Calculated properties

We ran WC on the (110) face of B2 CoAl (Pm-3m) (film 9.9 angstroms in thickness) and found that its N(E) within ~0.2 eV of EF is 0.555 states/eV per atom.
We ran DFT-PBE on the (11-20) face of HfNbN2 (P-3m1) (film 4.5 angstroms in thickness) and found that its N(E) within ~0.2 eV of EF is 0.695 states/eV per atom.
We ran DFT (LDA) on the (100) face of YVAl6 (I4mm) (film 4.0 angstroms in thickness) and found that its N(E) within ~0.2 eV of EF is 0.903 states/eV per atom.
When the (001) face of NiAl (P2_13) (film 11.6 angstroms in thickness) is calculated with DFT-PBE, the N(E) within ~0.2 eV of EF is 0.341 states/eV per atom.
When hcp Ti is calculated with DFT (r2SCAN), the N(E) within ~0.2 eV of EF is 0.864 states/eV per atom and the avg. Fermi velocity vF is 3.259 10⁵ m/s.
When ZrMnAuIn (P4mm) is calculated with DFT-PBE, the N(E) within ~0.2 eV of EF is 0.762 states/eV per atom, the avg. Fermi velocity vF is 3.407 10⁵ m/s, the spin polarization near EF is -46.20 % and the largest on-site spin moment is 3.253 μ_B.
We ran DFT-PBE on the (100) surface of NbNiAl2 (I-4m2) (5.7 Å film) and found that its N(E) within ~0.2 eV of EF is 0.753 states/eV per atom.
We ran DFT-PBE on SnSi2CGe2 (Imm2) and found that its N(E) within ~0.2 eV of EF is 0.019 states/eV per atom.
We ran optB88-vdW on TiIrSi2 (Pmc21) and found that its N(E) within ~0.2 eV of EF is 0.609 states/eV per atom.
When the (100) face of CoCuGe2 (Pmn2_1) (film 5.2 angstroms in thickness) is calculated with vdW-DF2, the N(E) within ~0.2 eV of EF is 0.527 states/eV per atom.
When the (10-10) surface of TaNbC2 (R-3m) (5.5 Å film) is calculated with vdW-DF-cx, the N(E) within ~0.2 eV of EF is 0.376 states/eV per atom.
We ran vdW-DF-cx on rock-salt TaC and found that its N(E) within ~0.2 eV of EF is 0.317 states/eV per atom and its avg. Fermi velocity vF is 9.542 10⁵ m/s.
We ran DFT-PBEsol on the (100) face of V2RhCoGe2 (Pmn2_1) (film 3.7 angstroms in thickness) and found that its N(E) within ~0.2 eV of EF is 1.210 states/eV per atom.
When a two-dimensional structure of FeSe (P4/nmm) (2-layer slab) is calculated with DFT-PBE (remark: doubtful), the N(E) within ~0.2 eV of EF is 0.740 states/eV per atom.
When a (110) film of Sn (about 12 Å thick) is calculated with WC, the N(E) within ~0.2 eV of EF is 0.568 states/eV per atom.
We ran DFT (LDA) on Bi-I (remark: doubtful) and found that its N(E) within ~0.2 eV of EF is 0.041 states/eV per atom.